Simulation summary

According to vdW-DF-cx, a Re(Cr) center in C11b Cr2Al in I4/mmm (1 in 18) (remark: doubtful: it includes the strain energy of another functional's geometry) has a substitution energy of -0.22 eV.

At the PET-MAD-S 1.6 (machine-learned potential) level, Pb substituting for Ga in MgLaPd2Ga in I-4m2 (1 in 5) shows a substitution energy of 0.55 eV.

At the DFT-r2SCAN level, Ge substituting for Al in Zr2VAl3 in R-3m (1 in 12) shows a substitution energy of -0.25 eV.

At the SCAN+rVV10 level, Bi substituting for Sb in Ag3SbSe3 in R-3 (1 in 4) (remark: doubtful: it includes the strain energy of another functional's geometry) shows a substitution energy of -0.20 eV.

According to DFT-HSE06, Zr substituting for Ti in Ti2TaSn in P42/mmc (1 in 16) (remark: doubtful: it includes the strain energy of another functional's geometry) has a substitution energy of -0.01 eV.

According to DFT-PBEsol, an Ir(Co) center in cubic MnCo2Al in Fm-3m (1 in 16) has a substitution energy of -0.34 eV.

At the DFT-PBEsol level, a Co(Nb) center in hexagonal Nb3Se4 in P63/m (1 in 12) shows a substitution energy of 1.99 eV.

At the PET-OMat-S+D3(BJ) (machine-learned potential) level, a Sn(In) center in LiInSi2O6 clinopyroxene (1 in 4) shows a substitution energy of 0.98 eV.

At the DFT-PBEsol level, a Sb(As) center (site 3 of 4) in monoclinic In2Ga2Al3As7 in Cm (1 in 14) shows a substitution energy of 0.69 eV.

At the DFT-HSE06 level, a W(Mo) center in trigonal HfMoSi in P31m (1 in 9) shows a substitution energy of 0.38 eV.

At the DFT-r2SCAN level, a B(Ga) center (site 1 of 3) in orthorhombic In3Ga3As2Sb4 in Pmm2 (1 in 6) shows a substitution energy of 1.90 eV.

According to r²SCAN-L, a Bi(Y) center in tetragonal Y2HfN3 in I4/mmm (1 in 10) (remark: doubtful: it includes the strain energy of another functional's geometry) has a substitution energy of 6.06 eV.

According to DFT-r2SCAN, Cd substituting for Al (next to 2 Co, 2 Ni and 4 Pt) in CoPt3Ni2Al6 in C2/m (1 in 12) (remark: not the ground state) has a substitution energy of 1.60 eV.

At the GAM level, a Ge(P) center (next to 3 B and 1 Ga) in trigonal GaB2P2Sb in P3m1 (1 in 8) shows a substitution energy of 0.30 eV.

According to optPBE-vdW, an In(Hf) center (8-fold site) in hexagonal Hf5Ge3 in P63/mcm (1 in 20) has a substitution energy of 2.25 eV.

According to SOGGA, an As(Ge) center (4-fold site) in orthorhombic Sr2AgGa4Ge3 in C222 (1 in 9) has a substitution energy of 0.03 eV.

According to DFT-PBEsol, a Ti(Sc) center (8-fold site) in rhombohedral Sc4AgZnGa2 in R-3m (1 in 16) has a substitution energy of 0.72 eV.

At the DFT-r2SCAN level, a Bi(As) center (site 3 of 3) in tetragonal Ga7P2As5 in I-4m2 (1 in 10) shows a substitution energy of 1.44 eV.

According to DFT-r2SCAN, Ge substituting for Ag (site 2 of 2) in Ag3PSe4 in Pmn21 (1 in 12) has a substitution energy of 1.18 eV.

At the DFT-r2SCAN level, a P(As) center (site 2 of 2) in tetragonal Y4SiAs2Se in I-4m2 (1 in 8) shows a substitution energy of -0.10 eV.

At the vdW-DF2 level, an Au(Zn) center (site 1 of 4) in monoclinic Cd2Zn4S3Se3 in Pm (1 in 8) (remark: doubtful: it includes the strain energy of another functional's geometry) shows a substitution energy of 2.36 eV.

According to MS0, an Er(Cd) center in rocksalt cadmium oxide (1 in 16) (remark: doubtful: it includes the strain energy of another functional's geometry) has a substitution energy of -6.08 eV.

According to DFT-PBEsol, a Hf(Ta) center (next to 4 Ga, 8 Ta and 3 Zr) in orthorhombic ZrTa3Ga2 in Fmm2 (1 in 18) has a substitution energy of -0.46 eV.

At the DFT (LDA) level, a Lu(Nb) center in C15 NbCo2 (1 in 8) (remark: doubtful: it includes the strain energy of another functional's geometry) shows a substitution energy of 1.35 eV.